Calculated properties

diamond cubic Si (Fd-3m, No. 227), Bi at a substitutional site paired with Te at a substitutional site, charge 0, spin 1/2, about C3v symmetry, nucleus: Bi with 3 Si at 2.62 to 2.63 Å and 1 Te at 3.21 Å, part of the defect, 3.99 Å from the atom with the most spin | HSE06 (remark: probably depends on the cell's size; rough, as it's sensitive to the k-mesh; the isotropic part lacks core polarization) | principal ²⁰⁹Bi hyperfine value (smallest in size): -54.0 MHz | principal ²⁰⁹Bi hyperfine value (middle in size): -64.0 MHz | principal ²⁰⁹Bi hyperfine value (largest in size): -64.0 MHz